Simulation summary

With PBEsol ΔSCF on r²SCAN+rVV10 geometries, we obtain for a surface Ru atom (bonded to 9 Ru, and to Hf of the adsorbate; 0.1 Å above the adsorbate-free surface's top heavy atom) beside intact adsorbed Hf(MeCp)2Me(OMe) on bare Ru(0001) slab (areal coverage of 0.63 per square nanometer) (remark: its lab check passed, but had no case like this; partly dissociated, with a bond stretched by over 18%; at best metastable, as a reacted form is lower) an EB(Ru 3d5/2) (EF = 0, calibrated to one experimental line) of 279.67 eV and a Ru 3d5/2 binding energy shift relative to the substrate peak of -0.32 eV. Calculations on a Ru atom (in O4Ru; bonded to 4 O) of reacted RuO4 (inserted into a surface bond) on Ge(100)-(2×1), with one Cl on each dimer atom (coverage 0.78 per nm²) with HSE06 ΔSCF on r²SCAN+rVV10 geometries (remark: its lab check passed, but had no case like this; its calibration, in a metal, may not carry over; other products may be lower; less sure, as electrons probably drifted into a level that the hole pulls down; less sure for a transition metal in a compound) yield a Ru 3d5/2 binding energy (referenced to the vacuum level of the adsorbate-free surface, calibrated to one measured line) of 288.76 eV. With PBEsol ΔSCF on r²SCAN+rVV10 geometries, we obtain for a Ru atom (bonded to 10 C) of intact adsorbed Ru(EtCp)2 on (001) facet of monoclinic-phase HfO₂, fluorinated to 7.6 bridging F per nm² (areal coverage of 0.95 per square nanometer) (remark: its lab check passed, but had no case like this; one of several forms of this termination; the surface is metastable, as it has a lower form; its calibration, in a metal, may not carry over; less sure for a transition metal in a compound) a Ru 3d5/2 binding energy (referenced to the vacuum level of the adsorbate-free surface, calibrated to one measured line) of 285.41 eV. With r²SCAN ΔSCF on r²SCAN+rVV10 geometries, we obtain for a Ru atom (in a molecule with no bond to the surface; bonded to 7 C) of intact adsorbed tricarbonyl(2,3-dimethylbutadiene)ruthenium on amorphous Al₂O₃ surface with OH at an areal density of 7.2 nm⁻² (areal coverage of 0.90 per square nanometer) (remark: its lab check passed, but had no case like this; one small patch, and a learned potential made the glass; the surface is metastable, as it has a lower form; its calibration, in a metal, may not carry over; less sure for a transition metal in a compound) a Ru 3d5/2 binding energy (referenced to the vacuum level of the adsorbate-free surface, calibrated to one measured line) of 287.18 eV. Calculations on a Ru atom (in a molecule with no bond to the surface; bonded to 10 C) of intact adsorbed RuCp2 on amorphous InGaZnO₄ surface with OH at an areal density of 6.9 nm⁻² (areal coverage of 0.86 per square nanometer) with r²SCAN ΔSCF on r²SCAN+rVV10 geometries (remark: its lab check passed, but had no case like this; one small patch, and a learned potential made the glass; the surface is metastable, as it has a lower form; its calibration, in a metal, may not carry over; less sure for a transition metal in a compound) yield a Ru 3d5/2 binding energy (referenced to the vacuum level of the adsorbate-free surface, calibrated to one measured line) of 285.36 eV.